Simulation summary

HSE gives Sn_Ga near the a-Al2O3/a-InGa3Zn2O8 interface (a-InGa3Zn2O8 side, 1.1 Å from interface 1, site with 4 O nearest neighbors) (remark: one site in one model; shallow levels aren't counted) a charge state stable throughout the band gap of amorphous InGa3Zn2O8 of 1 e.